Computed values

Crystal  Symmetry  Method  Total magnetic moment per atom [Bohr magnetons per atom]
Ga2Ru4MgSc  P4/mmm  r2SCAN  0.23
Ni2VAl  P4/mmm  r2SCAN  0.56
PuO4C  P63/mmc  r2SCAN  0.00
ZrTi4N2  R-3m  r2SCAN  0.00
U2MnO2Se3  I4/mmm  r2SCAN  1.12
VMn2Tl3Te6  C2/m  r²SCAN+rVV10  0.87
PbOs2Ce6  C2/m  r2SCAN  0.46
LaMn2Al2C  P4/mmm  r2SCAN  0.00
Ni2FeV3P6O24  P1  r²SCAN+U  0.00
PuPbRb2O6  R-3m  r2SCAN  0.00
PuLa3Rb4Se8  R-3m  r²SCAN+rVV10  0.31
MnCr2RuO8  Cmmm  r²SCAN+U  0.00
La8Si5Sb  I-4  r2SCAN  0.00
NbBa2S4  I4/mmm  r²SCAN+rVV10  0.00
NiLa2CaBa  P4/mmm  r2SCAN  0.00
CsLiNp2Te4  Cmcm  r²SCAN+rVV10  0.00
Fe2MgKCl8  C2/m  r²SCAN+U+rVV10  0.75
KV5S8  Cm  r2SCAN  0.14
PuCo2CsCl8  R32  r²SCAN+U+rVV10  0.08
ordered Ba1.5Sr3.5Ga2  C2/m  r2SCAN  0.13
O3-CrNaO2  R-3m  r²SCAN+U  0.00
TiPuF6  P-1  r²SCAN+U  0.75
Ga5PdRu4  P4/mmm  r2SCAN  0.04
C15H15MnN5O4  P-1  r²SCAN+rVV10  0.00